Calculations on Al on Si's site next to F on O's site in α-quartz SiO2 (space group P3221) (charge -1, spin 1/2, about C1 symmetry, nucleus: O with 2 Si at 1.60 to 1.63 Å, 1.63 Å from the atom with the most spin) with r2SCAN on HSE06 geometries (remark: this charge is never the stable one) yield an oxygen-17 quadrupole coupling constant (QCC) of -5.22 MHz and a Voronoi spin population of the atom of 0.032 electrons.
With r2SCAN on HSE06 geometries, we obtain for a vacancy–C defect pair (V_{O}–C_{O}) in monoclinic zirconia (space group P2₁/c) (charge +1, spin 1/2, on the O site with 4 Zr at a mean 2.21 Å and the O site with 3 Zr at a mean 2.09 Å, about C1 symmetry, nucleus: O with 4 Zr at 2.14 to 2.34 Å, 2.67 Å from the atom with the most spin) (remark: this charge is never the stable one) an oxygen-17 quadrupole coupling constant (QCC) of -0.92 MHz and a Voronoi spin population of the atom of 0.065 electrons.
With DD-PBE0 on HSE06 geometries, we obtain for Fe on the Ga site (Fe_{Ga}) in IGZO (space group P2/m) (Ga and Zn ordered in rows, charge 0, spin 5/2, about Cs symmetry, nucleus: O with 1 Ga at 1.87 Å, 2 Zn at 1.98 Å and 1 Fe at 2.17 Å, 2.17 Å from the atom with the most spin) (remark: the sign means little, as η is near 1) an oxygen-17 quadrupole coupling constant (QCC) of -2.59 MHz.
With DD-PBE0 on HSE06 geometries, we obtain for Cu on Ti's site in anatase TiO2 (space group I41/amd) (charge 0, spin 3/2, about C2v symmetry, nucleus: O with 2 Ti at 1.92 Å and 1 Cu at 1.97 Å, 1.97 Å from the atom with the most spin) (remark: a lower, rearranged state exists; the sign means little, as η is near 1) an oxygen-17 quadrupole coupling constant (QCC) of -3.79 MHz.
With r2SCAN on HSE06 geometries, we obtain for Cu on the In site (Cu_{In}) in bixbyite indium oxide (charge 0, spin 1, on the In site with 6 O at a mean 2.18 Å, about S6 symmetry, nucleus: O with 1 Cu at 2.06 Å and 3 In at 2.16 to 2.22 Å, 2.06 Å from the atom with the most spin, mean of 6 alike) an oxygen-17 quadrupole coupling constant (QCC) of -3.00 MHz and a Voronoi spin population of the atom of 0.154 electrons.
Calculations on a N–C defect pair (N_{O}–C_{Al}) in sapphire (alumina) (charge +1, spin 1/2, about C1 symmetry, nucleus: O with 4 Al at 1.83 to 1.97 Å, 2.66 Å from the atom with the most spin) with r2SCAN on HSE06 geometries (remark: this charge is never the stable one) yield an oxygen-17 quadrupole coupling constant (QCC) of 2.23 MHz and a Voronoi spin population of the atom of 0.032 electrons.
With r2SCAN on HSE06 geometries, we obtain for B on the Ge site (B_{Ge}) in α-quartz germanium dioxide (space group P3₁21) (charge 0, spin 1/2, about C1 symmetry, nucleus: O with 1 Ge at 1.78 Å, with the most spin) an oxygen-17 quadrupole coupling constant (QCC) of -14.6 MHz and a Voronoi spin population of the atom of 0.934 electrons.
With r2SCAN on HSE06 geometries, we obtain for a vacancy of Hf in monoclinic HfO2 (space group P21/c) (charge +1, spin 1/2, about C1 symmetry, nucleus: O with 3 Hf at 2.08 to 2.19 Å and 1 O at 2.19 Å, 2.19 Å from the atom with the most spin) (remark: a lower, rearranged state exists; the state is in doubt) an oxygen-17 quadrupole coupling constant (QCC) of -5.15 MHz and a Voronoi spin population of the atom of 0.300 electrons.
Calculations on interstitial O (Oᵢ) in zincite (zinc oxide) (charge +1, spin 1/2, about C1 symmetry, nucleus: O with 1 O at 1.32 Å and 2 Zn at 2.07 Å, part of the defect and with the most spin, mean of 2 alike) with r2SCAN on HSE06 geometries yield an oxygen-17 quadrupole coupling constant (QCC) of 14.5 MHz and a Voronoi spin population of the atom of 0.392 electrons.
Calculations on an oxygen divacancy (V_{O}–V_{O}) in hexagonal lanthanum oxide (charge -2, spin 1, on the O site with 6 La at a mean 2.73 Å and the O site with 4 La at a mean 2.39 Å, about Cs symmetry, nucleus: O with 4 La at 2.32 to 2.43 Å, 4.58 Å from the atom with the most spin, mean of 2 alike) with r2SCAN on HSE06 geometries yield an oxygen-17 quadrupole coupling constant (QCC) of 0.90 MHz and a Voronoi spin population of the atom of 0.032 electrons.